| formula | space group | system | functional | remark | result | measured |
|---|---|---|---|---|---|---|
| cubic CaLaAuSn | F-43m, no. 216 | neutral Au antisite on the La site, 32-atom cell, from the pure elements | GGA-PBEsol | doubtful | formation energy 1.77 eV | - |
| monoclinic Pb6Se5 | C2/m, no. 12 | - | r²SCAN | - | average volume per atom 30.6 Å3/atom | - |
| Ga3Al4As7 | Imm2 | - | HSE | - | calculated largest spacing between adjacent energy levels near the Fermi level 2.053 eV; calculated gap between the highest occupied and lowest unoccupied levels 2.053 eV | - |
| orthorhombic Zr3HfTi2Pd6 | Cmmm, no. 65 | - | r2SCAN+SOC | - | ΔE_f -0.59 eV/atom | - |
| monoclinic La4SnPTe2 | P2/m, no. 10 | neutral P antisite on the Te site (site 2 of 2), 32-atom cell, from the pure elements | vdW-DF-cx | doubtful: it includes the strain energy of another functional's geometry | formation energy 0.46 eV | - |
| monoclinic Ta3W2Mo | P2/m, no. 10 | (100) face, 8.4 Å film | GGA-PBEsol | - | calculated bandgap 0.00 eV | - |
| tetragonal SrMg2Y | P4/mmm, no. 123 | - | MACE-MPA-0 (machine-learned potential) | - | average volume per atom 31.5 Å3/atom | - |
| trigonal RhGe4 | P3_121, no. 152 | - | r2SCAN+rVV10 | - | calculated bandgap 0.00 eV | band gap = 0 eV (hexagonal, a metal, no gap) |
| tetragonal SrHfPt | P4/nmm, no. 129 | (100) face, 11.7 Å film | r2SCAN+SOC | - | WF 3.12 eV | - |
| orthorhombic ordered Hg0.2Zn0.8Te | Imm2, no. 44 | - | MACE-MPA-0+D3(BJ) (machine-learned potential) | - | K_0 50 GPa | - |
| HfNb2Si2 | P4/mbm | (100) surface, 6.8 Å film | DFT-LDA | - | calculated bandgap 0.00 eV | - |
| VNi3 | Pmmn | - | MEAM (force field) | - | wavenumber of the lowest-lying optical phonon at the Brillouin zone centre (negative if imaginary) 158.6 1/cm | - |
| YMoN3 | P21/m | - | rev-vdW-DF2 | - | calculated bandgap 1.29 eV | - |
| 4H-niobium diselenide | P-6m2, no. 187 | N incorporated on the Se sublattice (site 3 of 4), 1 in 24 | rev-vdW-DF2 | - | energy of substitution 0.83 eV | - |
| orthorhombic Pd3Se | Cmcm, no. 63 | - | r²SCAN | - | ΔE_f -0.20 eV/atom | - |
| orthorhombic BaScAuS3 | Cmcm, no. 63 | - | GGA-PBEsol | - | a 3.937 angstrom; lattice parameter b 13.43 angstrom; unit cell dimension c 9.885 angstrom; density 6.040 g/cm^3; avg. NN distance r_NN 2.574 angstrom; minimum interatomic distance 2.412 angstrom | - |